Simulation summary

We ran CCSD(T)//ωB97X-D3(BJ) on the gas-phase dissociative electron attachment e⁻ + Hf(MeCp)Me → HfMe + MeCp⁻ (remark: not checked against measurements) and found that its thermodynamic energy threshold E_thr at 0 K is 2.64 eV.
When AlN in the flat-layer P6_3/mmc-type hexagonal structure (planarity imposed), with B on 8.33% and Y on 8.33% of cation sites (stress-free, one quasi-random Al40B4Y4N48 cell) is calculated with PBEsol (remark: not checked against measurements), the a-axis length is 3.316 angstrom and the cell length c is 4.279 angstrom.
We ran r2SCAN on an O atom (bonded to 1 In and 3 Zn; 3.18 Å from the defect) at an O vacancy (charge +2; the missing O was bonded to 1 In and 3 Zn; nearest metals Zn at 2.5 Å, In at 2.8 Å, Zn at 2.9 Å, Zn at 3.0 Å and Zn at 3.1 Å) in a-In-Zn-O (cation ratio In:Zn = 1:2) (remark: not checked against measurements; a learned potential made the glass; without the cell's charged background, about 0.2 eV higher per unit of positive charge; with the core hole its sign may differ) and found that its O 1s binding energy shift in the initial-state approximation, relative to the O mean in the pristine film is 0.01 eV and its O 1s binding energy shift without final-state effects, relative to the same atom in the absence of the defect is 0.21 eV.
We ran LAK on r²SCAN geometries on a Ga atom (bonded to 5 O; 3.25 Å from the defect) at interstitial H (charge +1; as a hydroxyl; nearest metals Ga at 2.2 Å, Ga at 2.4 Å, Ga at 2.5 Å, In at 2.9 Å and Ga at 3.3 Å) in amorphous In-Ga oxide (In:Ga = 1:2) (remark: such values missed their lab check; a learned potential made the glass) and found that its C_Q(⁷¹Ga) is -13.8 MHz.
We ran r2SCAN on Ag at the coincidence interface of Ir(111) with Si-terminated 3C-SiC(111) (most stable site, one solute atom per 0.77 nm², matched at 4:3 surface cells, rotated by 30°, SiC strained by 1.9% and 1.9%) (remark: an idealized interface, with no sites tried inside the SiC) and found that its r_min(Ag–Ir) measured from the solute is 2.70 angstrom, its r_min(Ag–C) measured from the solute is 2.71 angstrom, its r_min(Ag–Si) measured from the solute is 2.87 angstrom, its Bader charge of solute Ag is 0.19 e, its on-site moment of the Ag solute by Hirshfeld population analysis is 0.00 Bohr magnetons and its silver solute atomic volume from Voronoi analysis is 15.3 Å^3.
When titanium diffusion by exchange with a vacancy in cubic trinickel silicide (Pm-3m) (on Ni's site, paired with a vacancy of Ni) is calculated with optB86b-vdW on r²SCAN geometries (remark: the same calculation in r2SCAN missed its lab check; an upper bound), the activation energy of diffusion at a fixed vacancy concentration is 0.85 eV.
We ran r²SCAN + one-dimensional multiphonon theory with HSE06 coupling on Ca on Al's site next to a vacancy of N in wurtzite AlN (P63mc) (net spin 1 μB at charge +1 and 0 μB at charge 0) (remark: from an extrapolated curve; such values missed their lab check badly, and real capture can be far faster) and found that its σp (direct multiphonon, 300 K, q = 0) is 3.5e-15 cm².
We ran r2SCAN on an In atom (bonded to 6 O; 2.64 Å from the defect) at interstitial H (charge +1; as a hydroxyl; nearest metals Zn at 2.4 Å, In at 2.5 Å, In at 2.6 Å, In at 2.7 Å and Zn at 2.8 Å) in a-In-Zn-O (cation ratio In:Zn = 2:1) (remark: not checked against measurements; a learned potential made the glass; without the cell's charged background, about 0.2 eV higher per unit of positive charge; with the core hole its sign may differ) and found that its In 1s binding energy shift in the initial-state approximation, relative to the In mean in the pristine film is 0.02 eV and its In 1s binding energy shift without final-state effects, relative to the same atom in the absence of the defect is 0.33 eV.